Simulation summary

HSE12s run on intermetallic Sr3Cu2AgZn3 (space group P-62c) (remark: doubtful: it includes the strain energy of another functional's geometry) finished: energy of mixing from SrAgZn and SrCuZn in the P-62m structure = 0.662 meV/atom